Calculated properties

## TlGaO2 in Ima2, orthorhombic
perturbation theory (r2SCAN) results
electronic contribution to the dielectric constant as entered in AMSET: 5.2

## MgZnS2(1 1 0) slab in Pna21, orthorhombic
DFT (r2SCAN) results
specific surface energy: 0.54 J/m2

## C14Cl2F8 in P21/c, monoclinic
hybrid DFT (HSE06) results
calculated band gap E_g: 2.33 eV

## Zr3MoN6 in Cmc21, orthorhombic
DFT (r2SCAN) results
density: 6.06 g/cm^3
decomposition energy ΔE_d (compound minus competing phases): 20 meV/atom
cohesive energy: 6.51 eV atom⁻¹